When PdCs2S2 (100) in Cmc21 (film thickness 7.4 Å) is calculated with r2SCAN+D3(BJ), the γ_surf is 0.65 J/m^2. We ran rSCAN on the (100) surface of BaAg2GeS4 in I222 (10.0 Å film) (remark: doubtful: it includes the strain energy of another functional's geometry) and found that its γ_surf is 0.37 J/m^2. We ran HSE06 on the (11-20) surface of Y2Ga2Se in R-3m (4.1 Å film) (remark: doubtful: it includes the strain energy of another functional's geometry) and found that its γ_surf is 1.14 J/m^2. We ran PBEsol on the (10-10) surface of PdNi5 in P-3m1 (11.0 Å film) and found that its γ_surf is 2.24 J/m^2. We ran PBEsol on the (11-20) surface of SrPt2Ge in P63/mmc (10.8 Å film) and found that its γ_surf is 1.05 J/m^2. When the (11-20) surface of CaGeSeO6 in P312 (9.8 Å film) is calculated with MACE-MPA-0 (machine-learned potential), the γ_surf is 0.89 J/m^2. We ran PBEsol on the (110) surface of CsH2N in P21/m (9.6 Å film) and found that its γ_surf is 0.05 J/m^2. We ran PBEsol on In3Sc2 (110) in P4/m (film thickness 10.0 Å) and found that its γ_surf is 1.40 J/m^2. We ran r2SCAN+rVV10 on SnCo3Ta2 (10-10) in P63/mmc (film thickness 8.6 Å) and found that its γ_surf is 3.27 J/m^2. When BiSc3Te2 (001) in Immm (film thickness 6.2 Å) is calculated with optB86b-vdW (remark: doubtful: it includes the strain energy of another functional's geometry), the γ_surf is 0.89 J/m^2. When WCrCN (11-20) in P3m1 (film thickness 4.2 Å) is calculated with MACE-MPA-0 (machine-learned potential), the γ_surf is 2.61 J/m^2. When Ta2Ge (100) in Pnma (film thickness 10.2 Å) is calculated with LDA (remark: doubtful: it includes the strain energy of another functional's geometry), the γ_surf is 3.35 J/m^2. We ran PET-OMAD-S+D3(BJ) (machine-learned potential) on CuBaAs (001) in P213 (film thickness 16.5 Å) and found that its γ_surf is 1.02 J/m^2. When Sn6Au3Pd (11-20) in P3m1 (film thickness 6.8 Å) is calculated with PBEsol, the γ_surf is 0.68 J/m^2. We ran PET-OMAD-S (machine-learned potential) on RhCaSi (100) in P4/nmm (film thickness 8.2 Å) and found that its γ_surf is 1.19 J/m^2. We ran PET-OMat-S (machine-learned potential) on VTlK2Se4 (001) in I-42m (film thickness 15.3 Å) and found that its γ_surf is 0.13 J/m^2.